Calculated properties

Task: estimate the r²SCAN result for the (010) Co2 Mn1 N3 surface [Imm2] (remark: on (010), O next to Co, H to N).
Answer: r²SCAN barrier height ΔE‡ for dissociating adsorbed H2O 0.31 eV, TS energy for H2O bond scission calculated with the r2SCAN meta-GGA -0.64 eV and H2O dissociated-state energy with the fragments next to each other (r2SCAN meta-GGA) -0.83 eV